First-principles data

When Ta2Nb2CN3 (space group Cm, monoclinic) is calculated with DFT-LDA, the calculated bandgap energy is 0.00 eV. We ran HSE06 hybrid DFT on CsScS2 (space group P6_3/mmc, hexagonal) and found that its calculated bandgap energy is 2.69 eV.